Computed values

| Crystal | Case | Method | Remark | Result |
|---|---|---|---|---|
| clean (0001) surface of β-Si$_{3}$N$_{4}$ | surface N atom (bonded to 3 Si; 0.4 Å below the adsorbate-free surface's top heavy atom; N-Si 1.68 to 1.78 Å) beside reacted SF6 (split into F2S (on N) and 4 × F (on Si)), coverage 0.67 × 10¹⁴ cm⁻² | HSE06 ΔSCF on r2SCAN+rVV10 geometries | its lab check passed, but had no case like this; the surface is metastable, as it has a lower form; other products may be lower | BE(N 1s) relative to E$_{vac}$ of the surface prior to adsorption (single-line experimental calibration) 403.25 eV; binding energy offset of the nitrogen 1s photoemission peak from the substrate's own peak 0.59 eV |
| bare monoclinic ZrO2(-111) | N atom (bonded to N and O) of intact adsorbed N2O, coverage 0.75 per nm² | r2SCAN ΔSCF on r2SCAN+rVV10 geometries | its lab check passed, but had no case like this; less sure, as electrons probably drifted into a level that the hole pulls down | BE(N 1s) relative to E$_{vac}$ of the surface prior to adsorption (single-line experimental calibration) 411.25 eV |
| non-crystalline HfO$_{2}$ carrying 6.7 OH per nm² of surface | N atom (in a molecule with no bond to the surface; bonded to H and 2 C) of intact adsorbed pyrrole, coverage 0.84 × 10¹⁴ cm⁻² | PBEsol ΔSCF on r2SCAN+rVV10 geometries | its lab check passed, but had no case like this; one small patch, and a learned potential made the glass | BE(N 1s) relative to E$_{vac}$ of the surface prior to adsorption (single-line experimental calibration) 405.20 eV |
| α-cristobalite SiO$_{2}$(101) slab with single (Q3) silanols at a coverage of 4.9 nm⁻² | N atom (in C2H9N2Si; bonded to 2 H and Si; accepting an H bond from O, donating an H bond to O) of the adsorbed product of the step O-SiH(NMe2)2* + NH3 → O-SiH(NH2)(NMe2)* + HNMe2 (earlier: SiH(NMe2)3 binds at O-H and loses NMe2 as HNMe2), coverage 0.61 × 10¹⁴ cm⁻² | PBEsol ΔSCF on r2SCAN+rVV10 geometries | its lab check passed, but had no case like this; the product may have lower forms | BE(N 1s) relative to E$_{vac}$ of the surface prior to adsorption (single-line experimental calibration) 404.83 eV |